Calculated properties

Formula  Space group  Theory  Remark  Formation energy [eV/atom]  experiment
Hf2TiTe6  C2/m  r2SCAN+D3(BJ)  -  -0.91  -
CeRuAsO  P4/nmm  MS-B86bl  doubtful: it includes the strain energy of another functional's geometry  -1.84  -
Cs3K3Te2SSe3  R3  PBEsol  -  -0.90  -
Fe2AlSi  P4/mmm  r2SCAN  -  -0.25  -
Ti2BiSb  P21  MS2  doubtful: it includes the strain energy of another functional's geometry  -0.40  -
Y2VRh3  R-3m  r2SCAN  -  -0.76  -
CdS  R3m  r2SCAN  -  -0.83  CdS (hexagonal, P63mc): formation enthalpy = -0.839 eV/atom
Ti3SiGe5  C2  r2SCAN  -  -0.40  -
Zr2TiAu  P4/mmm  HSE06  doubtful: it includes the strain energy of another functional's geometry  -0.28  -
BaSrYTaO6  I-4  MACE-MPA-0 (machine-learned potential)  -  -3.31  -
BaScCuSe3  Cmcm  r2SCAN+rVV10  -  -1.76  -
MoIr2  Cmcm  r2SCAN  -  -0.35  -